{"compound": "ScSn2BiO6", "space_group": "Imm2", "system": "at 2 GPa", "method": "MACE-MPA-0+D3(BJ) (machine-learned potential)", "volume [Å³ per atom]": 14.8}
{"compound": "CuInSi", "space_group": "I4mm", "method": "LDA", "heat of formation [eV/atom]": 0.25}